Calculated properties

Compound & Case & Theory & Remark & Minimum temperature of the ALD window, scanned from 50 to 400 °C [°C] \\
\hline
thermal ALD Ru on Ru(10-11), pulse sequence Ru(C5H5)(CO)2(C2H5) → O$_3$ & doses: 10 Pa for 2 s then 100 Pa for 10 s, with 5 s purges & a mean-field microkinetic model on optB88-vdW//rev-vdW-DF2 (worse than guessing on published processes) & this model missed its lab check; the model has no sink for the precursor's carbon, so any that stays limits growth; saturation is unsure, as dense layers rebuild the surface & 200 \\
Pt(CH$_2$CHCH$_2$)$_2$ + O$_2$ + H$_2$ thermal ALD of Pt on an Pt(111) substrate, reactants dosed in the order listed & doses: 10 Pa for 2 s then 100 Pa for 10 s then 100 Pa for 10 s, with 5 s purges & a mean-field microkinetic model on r²SCAN+rVV10//rev-vdW-DF2 (worse than guessing on published processes) & this model missed its lab check; the precursor already loosens a ligand as it lands; the model has no sink for the precursor's carbon, so any that stays limits growth; near this end, growth that counts as self-limited may still rise with the dose & 300 \\
Ir(CH$_2$CHCH$_2$)(CO)$_3$ + O$_2$ + H$_2$ thermal ALD of Ir on an Ir(211) substrate, reactants dosed in the order listed & doses: 10 Pa for 2 s then 100 Pa for 10 s then 100 Pa for 10 s, with 5 s purges & a mean-field microkinetic model on RPBE//rev-vdW-DF2 (worse than guessing on published processes) & this model missed its lab check; every site acts as a step edge in the model; the precursor already loosens a ligand as it lands; the model has no sink for the precursor's carbon, so any that stays limits growth; near this end, growth that counts as self-limited may still rise with the dose & 100 \\
W(CH$_3$)$_6$ + O$_2$ + NH$_3$ thermal ALD of W on an W(110) substrate, reactants dosed in the order listed & doses: 10 Pa for 2 s then 100 Pa for 10 s then 100 Pa for 10 s, with 5 s purges & a mean-field microkinetic model on r²SCAN+rVV10//rev-vdW-DF2 (worse than guessing on published processes) & this model missed its lab check; the model has no sink for the precursor's carbon, so any that stays limits growth; saturation is unsure, as dense layers rebuild the surface & 250 \\